Computed values

1. zinc-blende GaP (F-43m), Zn on Ga's site next to interstitial H, charge 0, C3v symmetry: RPBE at r2SCAN's lattice bond length H-P (at the defect, 64-site cell, one k-point) 1.415 Å